First-principles data

A N substitutional on O (N_O) (site 3 of 3) in Ba1 Nb2 O6 Sr1 (space group P4/mmm, No. 123) (8.33% N substitution) was studied in PBE, where its near-Fermi-level density of states (DOS, window half-width ≈ 0.4 eV) equals 0.228 states/eV per atom.
Within r2SCAN, half-Heusler TiPtGe(110) (film thickness 8.4 Å) is found to have a γ_surf of 2.11 J m-2.
Within MACE-MPA-0 (machine-learned potential), a neutral H interstitial (H_i) in hexagonal HgO (space group P3_121, No. 152) (supercell size: 24 atoms, chemical potential limit: O-rich) (remark: doubtful: it includes the strain energy of another functional's geometry) is found to have an energy of formation of -0.39 eV.
Within r2SCAN, V substituting for Al in α-Al2O3 (space group R-3c) (1 in 16) is found to have a ΔE_sub of 2.27 eV.
A free-standing 2D crystal of O2 Pb1 Sn1 (space group P4/nmm, No. 129) (number of layers: 2) was studied in PBE0@PBE, where its ionization potential (IP) equals 4.24 eV.
Al1 N2 Ti1(11-20) (space group P3m1, No. 156) (film thickness 9.5 Å) was studied in PET-OMat-S (machine-learned potential), where its γ_surf equals 1.61 J m-2.
A Lu substitutional on Th (Lu_Th) in Bi1 Se1 Th1 (space group P4/nmm, No. 129) (1 out of 8) was studied in PBEsol (remark: doubtful), where its near-Fermi-level density of states (DOS, window half-width ≈ 0.4 eV) equals 0.537 states/eV per atom.
Within PBE, L12 Fe3Ge(111) (film thickness 4.2 Å) is found to have a magnetization M of 1.74 Bohr magnetons per atom.
Rh3 Te2(100) (space group Cmcm, No. 63) (film thickness 3.7 Å) was studied in PBE, where its work function Φ equals 4.43 eV.
A Ge substitutional on In (Ge_In) in Au1 In2 Sb3 (space group Cm, No. 8) (1 out of 10) was studied in PBEsol, where its near-Fermi-level density of states (DOS, window half-width ≈ 0.4 eV) equals 0.458 states/eV per atom.
Within SCAN, Ga1 O4 P1(100) (space group I-4, No. 82) (film thickness 4.9 Å) is found to have an ionization potential (IP) of 8.60 eV.
Within PBEsol, Fe7Co4Ni3 (space group P4/mmm) is found to have a near-Fermi-level density of states (DOS, window half-width ≈ 0.4 eV) of 1.055 states/eV per atom, a spin polarization ratio near the Fermi energy of -68.14 % and a largest single-site spin moment (m_max) of 2.720 μB.